monoclinic Ba3Bi2Se6 (C2/m)
functional: DFT-HSE06
calculated Eg^dir: 1.66 eV
bandgap calculated with spin–orbit coupling (SOC): 1.12 eV

Pt3Be2 (P-3m1), (10-13) surface
functional: DFT-r2SCAN
work function Φ: 5.03 eV

monoclinic AgZnGaTe3 (Cm)
functional: a fit to the RPA's screening (on r2SCAN's bands)
range-separation parameter of the model dielectric function: 1.15 Å⁻¹

Y15TiO16(O2)8 (Cm), (120) surface
functional: DFT-r2SCAN
remark: may be polar
surface energy σ: 0.81 J/m^2

trigonal SrCa2As2 (P-3m1)
functional: DFT-r2SCAN
formation enthalpy: -1.40 eV/atom

trigonal Zn32Ta15SbO72 (P3)
functional: DFT-HSE06
calculated band gap: 4.74 eV

triclinic Pb16Zr15WO48 (P1)
functional: DFT-r2SCAN
formation enthalpy: -2.64 eV/atom

(100) orthorhombic Ba2CdSe3 surface (Pnma)
functional: r2SCAN+rVV10
surface energy σ: 0.70 J/m^2

rhombohedral YBi7Cd16Sb8O48 (R3)
functional: r2SCANh
formation enthalpy: -1.47 eV/atom

rhombohedral InSb3Se6 (R3m)
functional: r2SCAN+rVV10
compression modulus: 36 GPa

kesterite Ag2ZnGeS4 (I-4)
functional: DFT-HSE06
ΔE for the lowest-energy site swap of two unlike atoms: 0.56 eV

monoclinic Cu3Te2 (P21/m)
functional: DFT-r2SCAN
volumetric mass density: 7.46 g/cc
formation energy ΔEcp relative to the most competing phases: 24 meV per atom
cohesion energy: 3.30 eV/atom
total DOS at the Fermi energy: 0.39 per eV per atom

monoclinic K8Pb3HgCl16 (C2/m)
functional: DD-r2SCANH with spin-orbit coupling
calculated band gap: 5.32 eV

triclinic ordered Ba1.875Sr0.125MnI6 (P1)
functional: r2SCAN+U+rVV10
volume: 39.8 A^3/atom

(110) MoSi2-type Au2Al surface
functional: DFT-r2SCAN
work function Φ: 4.80 eV

tetragonal La9Ni5O19 (P4/mmm)
functional: DFT-r2SCAN
volumetric mass density: 7.13 g/cc
formation energy ΔEcp relative to the most competing phases: 10 meV per atom
cohesion energy: 6.30 eV/atom
total DOS at the Fermi energy: 0.07 per eV per atom

rhombohedral PrTiN2 (R-3m)
functional: DFT-r2SCAN
remark: 4f moments left out
net spin moment: 0.00 μB/atom

PdTe2 (P-3m1)
functional: RPA on RPBE's orbitals, for r2SCAN+rVV10's lowest face
surface energy γ (RPA): 0.37 J/m^2

Bi2SnSe4 (R-3m)
functional: r2SCAN+rVV10
compression modulus: 37 GPa

trigonal K2PtC2 (P-3m1), H at an interstitial site (H_i)
functional: the study of a defect in HSE06 (with r2SCAN+rVV10's lattice and size correction)
HSE06 donor ionization energy: 1.16 eV
HSE06 depth of the defect's deepest level from the nearer band edge: 0.54 eV
E_f(H_i⁺, EF = E_VBM) from HSE06 referenced to H2(g): 0.95 eV

hexagonal Ta3AlC2 (P63/mmc)
functional: DFT (LDA)
shear modulus G: 172 GPa
E: 419 GPa

(111) orthorhombic TiW3B4 surface (Pmm2)
functional: DFT-r2SCAN
surface energy σ: 2.76 J/m^2

beta-Ga2Se3 (Cc), C on Se's site
functional: r2SCAN, against HSE06's band edges
acceptor CTL w.r.t. VBM: 0.72 eV
ionisation energy of the defect's deepest level with respect to the closer band edge: 0.72 eV

orthorhombic Bi2In3S7 (Cmc21)
functional: r2SCAN+rVV10
volume: 24.5 A^3/atom

rhombohedral Na3SmBr6 (R3), neutral Sm vacancy (V_Sm)
functional: r2SCAN+rVV10
remark: 4f moments left out
total magnetic moment difference (cell with one vacancy minus perfect cell): 1 μB

rhombohedral tetraarsenic triselenide (As4Se3) (R-3m)
functional: r2SCAN+rVV10
shear modulus G: 25 GPa
E: 62 GPa

(-212) triclinic Pd13B2 surface (P-1)
functional: DFT-r2SCAN
surface energy σ: 1.65 J/m^2

monoclinic MgZr15Si16 (Cm)
functional: DFT-r2SCAN
net spin moment: 0.00 μB/atom

tetragonal SbTe3 (P4/mmm)
functional: a learned potential, on slabs that it relaxed and DFT didn't
Wulff-averaged surface energy from slabs optimized by a machine learning interatomic potential without DFT relaxation: 0.29 J/m^2
relative area of the predominant {hkl} family on the equilibrium crystal shape (ECS), from MLIP-optimized slabs without DFT reoptimization: 73 %
Wulff shape flatness (MLIP-relaxed slabs, no DFT relaxation): 1.04
elongation of the Wulff construction from slabs optimized with a machine learning interatomic potential but not with DFT: 1
ECS sphericity from MLFF-relaxed slabs without DFT relaxation: 0.92

Cd2Sn2BiP3 (C2)
functional: r2SCAN+rVV10
volume: 27.7 A^3/atom

KPd3Hg2 (P6/mmm)
functional: DFT-r2SCAN
volume: 21.2 A^3/atom

tetragonal LiAlGeS4 (I-4)
functional: r2SCAN+rVV10
net spin moment: 0.00 μB/atom